{"compound": "Ba2CeWO6", "space_group": "P-1", "method": "r²SCAN+U", "average net Bader charge per Ba atom [e]": 1.58, "average net Bader charge per Ce atom [e]": 2.07, "average net Bader charge per W atom [e]": 2.87, "average net Bader charge per O atom [e]": -1.35}
{"compound": "Ni3RhSe4", "space_group": "P-43m", "method": "DFT (r2SCAN)", "average net Bader charge per Ni atom [e]": 0.39, "average net Bader charge per Rh atom [e]": 0.04, "average net Bader charge per Se atom [e]": -0.30}
{"compound": "Ca4Pt3Ag", "space_group": "Pmm2", "method": "DFT (r2SCAN)", "average net Bader charge per Ca atom [e]": 1.38, "average net Bader charge per Pt atom [e]": -1.52, "average net Bader charge per Ag atom [e]": -0.94}
{"compound": "Ba2Mg4Sn3Sb", "space_group": "P-4m2", "method": "DFT (r2SCAN)", "average net Bader charge per Ba atom [e]": 1.26, "average net Bader charge per Mg atom [e]": 1.45, "average net Bader charge per Sn atom [e]": -2.26, "average net Bader charge per Sb atom [e]": -1.55}
{"compound": "Rb5Hg3F12", "space_group": "P-62m", "method": "DFT (r2SCAN)", "average net Bader charge per Rb atom [e]": 0.91, "average net Bader charge per Hg atom [e]": 1.38, "average net Bader charge per F atom [e]": -0.72}
{"compound": "KNaBe2F6", "space_group": "C2/c", "method": "DFT (r2SCAN)", "average net Bader charge per K atom [e]": 0.91, "average net Bader charge per Na atom [e]": 0.91, "average net Bader charge per Be atom [e]": 1.78, "average net Bader charge per F atom [e]": -0.90}
{"compound": "YPd2In2", "space_group": "P21/m", "method": "DFT (r2SCAN)", "average net Bader charge per Y atom [e]": 1.75, "average net Bader charge per Pd atom [e]": -1.03, "average net Bader charge per In atom [e]": 0.16}
{"compound": "ScMgRuCu", "space_group": "F-43m", "method": "DFT (r2SCAN)", "average net Bader charge per Sc atom [e]": 1.49, "average net Bader charge per Mg atom [e]": 1.56, "average net Bader charge per Ru atom [e]": -1.99, "average net Bader charge per Cu atom [e]": -1.06}
{"compound": "PaSe4Br6", "space_group": "P-1", "method": "r²SCAN+rVV10", "average net Bader charge per Pa atom [e]": 2.43, "average net Bader charge per Se atom [e]": 0.15, "average net Bader charge per Br atom [e]": -0.51}
{"compound": "Ba3Ce2ThBi6", "space_group": "C2/m", "method": "r²SCAN+rVV10", "average net Bader charge per Ba atom [e]": 1.28, "average net Bader charge per Ce atom [e]": 1.50, "average net Bader charge per Th atom [e]": 1.77, "average net Bader charge per Bi atom [e]": -1.44}
{"compound": "CaAgBi2", "space_group": "P4/nmm", "method": "r²SCAN+rVV10", "average net Bader charge per Ca atom [e]": 1.37, "average net Bader charge per Ag atom [e]": -0.33, "average net Bader charge per Bi atom [e]": -0.52}
{"compound": "Y3Mg2Zn2", "space_group": "C2/m", "method": "DFT (r2SCAN)", "average net Bader charge per Y atom [e]": 1.20, "average net Bader charge per Mg atom [e]": 0.30, "average net Bader charge per Zn atom [e]": -2.10}